Task: estimate the r2SCAN meta-GGA result for the (11-20) surface of LaRuSbO6 (P312) (5.3 Å film).
Answer: largest spin moment on one atom 0.869 μB